Calculated properties

a 2-atom Co cluster on β-Si3N4(10-10) with 4.5 NH2 and 4.5 NH per nm² (lowest flat-lying form) was studied in r2SCAN+rVV10 (remark: may include a change of the surface itself), where its minimum Co–Co distance within the cluster equals 2.37 Å, its min. distance to a surface nitrogen atom equals 2.18 Å, its qB(cluster) equals 0.06 e, its μ_spin(cluster), Hirshfeld equals 4.0 Bohr magnetons and its E_adh, frozen free-cluster reference (positive = bound) equals 2.27 eV.
a cluster of 6 Co atoms on the bare IrO2(110) surface (most stable 3D or vertical isomer) was studied in r2SCAN+rVV10 (remark: may include a change of the surface itself; the thin slab distorts), where its minimum Co–Co distance within the cluster equals 2.21 Å, its min. distance to a surface oxygen atom equals 1.89 Å, its qB(cluster) equals 3.04 e, its μ_spin(cluster), Hirshfeld equals 13.2 Bohr magnetons and its E_adh, frozen free-cluster reference (positive = bound) equals 14.71 eV.
Within r2SCAN+rVV10, a cluster of 5 Co atoms on the bare (010) surface of α-MoO3 (most stable 3D or vertical isomer) (remark: may include a change of the surface itself; an atom lies within the surface) is found to have a minimum Co–Co distance within the cluster of 2.35 Å, a min. distance to a surface oxygen atom of 1.82 Å, a qB(cluster) of 4.29 e, a μ_spin(cluster), Hirshfeld of 8.5 Bohr magnetons and an E_adh, frozen free-cluster reference (positive = bound) of 12.03 eV.
Within r2SCAN+rVV10, cobalt 3-mer on clean bixbyite In2O3(111) (minimum-energy geometry found, adsorbate–surface reaction allowed) (remark: it reacts with the surface, and a lower structure may well be missing; its magnetic state differs between methods) is found to have a minimum Co–Co distance within the cluster of 2.35 Å, a min. distance to a surface oxygen atom of 1.80 Å, a qB(cluster) of 2.13 e, a μ_spin(cluster), Hirshfeld of 5.6 Bohr magnetons and an E_adh, frozen free-cluster reference (positive = bound) of 7.34 eV.